## NH4B6PO10(OH)4·H2O in P-1
r2SCAN+rVV10 results
m*_DOS (electrons): 0.60 m_e
300 K effective density of conduction-band states N_C: 1.2e+19 per cm³
ΔE to next CB: 1.29 eV
density of states effective mass of holes: 15 m_e
effective density of states in the valence band at 300 K: 1.5e+21 per cm³
splitting of the top two valence bands: 0.06 eV

## rhombohedral KBiCu2Cl6 in R-3, rhombohedral
r2SCAN+rVV10 results
m*_DOS (electrons): 1.1 m_e
300 K effective density of conduction-band states N_C: 2.8e+19 per cm³
ΔE to next CB: 0.62 eV
hole effective mass: 19 m_e
density of states effective mass of holes: 25 m_e
effective density of states in the valence band at 300 K: 3.2e+21 per cm³

## C4H14F5N2Sc in Ibam
r2SCAN+rVV10 results
m*_DOS (electrons): 15 m_e
300 K effective density of conduction-band states N_C: 1.4e+21 per cm³
ΔE to next CB: 0.00 eV
hole effective mass: 5.8 m_e
density of states effective mass of holes: 9.0 m_e
effective density of states in the valence band at 300 K: 6.8e+20 per cm³

## triclinic BaCu2(PO4)2 in P-1, triclinic
DFT (r2SCAN) results
m*_DOS (electrons): 21 m_e
300 K effective density of conduction-band states N_C: 2.4e+21 per cm³
separation between the lowest conduction band and the next one of the same spin: 3.43 eV
hole effective mass: 5.1 m_e
density of states effective mass of holes: 5.5 m_e
effective density of states in the valence band at 300 K: 3.3e+20 per cm³